Simulation summary

compound & symmetry & measured & method & result \\
\hline
tetragonal SiO2 & I4/m, tetragonal & SiO2 (low-tridymite): density = 2.26 g/cm³ (298 K); SiO2 (phase not stated): cohesive energy = 445.8 kcal/mol (crystalline) & DFT (r2SCAN) & calculated density 1.71 g/cc; formation energy with respect to competing phases 21 meV atom⁻¹; cohesion energy 6.45 eV/atom \\
tetragonal GdTiGe & I4/mmm, tetragonal & - & DFT (r2SCAN) & calculated density 7.15 g/cc; formation energy with respect to competing phases -71 meV atom⁻¹; cohesion energy 5.00 eV/atom; Fermi-level density of states 0.32 per eV per atom \\
trigonal TiNi2P2 & P-3m1, trigonal & - & r²SCAN+rVV10 & calculated density 5.74 g/cc; formation energy with respect to competing phases 22 meV atom⁻¹; cohesion energy 5.24 eV/atom; Fermi-level density of states 0.86 per eV per atom \\
hexagonal KVH3 & P63/mmc, hexagonal & - & DFT (r2SCAN) & calculated density 2.12 g/cc; cohesion energy 2.85 eV/atom \\